DFT-HSE06 predicts that triclinic C16H16Cl2N4O6 in P-1, #2 has a theoretical minimum direct energy gap of 3.61 eV and a bandgap calculated with spin–orbit coupling (SOC) of 3.59 eV.

DFT-HSE06 gives rhombohedral Pa2H2SeS2 in R-3m, #166 a theoretical minimum direct energy gap of 1.15 eV.

DFT-HSE06 gives NaCaCl3 in R-3 a theoretical minimum direct energy gap of 6.98 eV and a bandgap calculated with spin–orbit coupling (SOC) of 6.96 eV.

DFT-HSE06 predicts that triclinic Ni2SbO3 in P-1, #2 has a theoretical minimum direct energy gap of 1.64 eV and a bandgap calculated with spin–orbit coupling (SOC) of 1.63 eV.

DFT-HSE06 gives La2SF4 in R-3m a theoretical minimum direct energy gap of 4.85 eV and a bandgap calculated with spin–orbit coupling (SOC) of 4.81 eV.

DFT-HSE06 predicts that hexagonal La3ZnAlS7 in P63, #173 has a theoretical minimum direct energy gap of 3.52 eV and a bandgap calculated with spin–orbit coupling (SOC) of 3.26 eV.

DFT-HSE06 gives monoclinic Rb3Au2TlSb2 in Pm, #6 a theoretical minimum direct energy gap of 1.14 eV, a bandgap calculated with spin–orbit coupling (SOC) of 0.25 eV and a theoretical Eg^dir (with SOC) of 1.05 eV.

r²SCAN+rVV10 gives triclinic C20H24N4O8 in P-1, #2 a theoretical minimum direct energy gap of 2.00 eV.

r²SCAN+rVV10 predicts that triclinic C6H8ClN3O5 in P-1, #2 has a theoretical minimum direct energy gap of 3.48 eV.

DFT-HSE06 predicts that monoclinic V3SBr4Cl3 in Cm, #8 has a theoretical minimum direct energy gap of 2.38 eV.

DFT-HSE06 predicts that trigonal Ra3Ta2VO9 in P-3m1, #164 has a theoretical minimum direct energy gap of 2.52 eV and a bandgap calculated with spin–orbit coupling (SOC) of 2.27 eV.

DFT-HSE06 predicts that tetragonal Ag2NiF6 in P42/mnm, #136 has a theoretical minimum direct energy gap of 1.64 eV.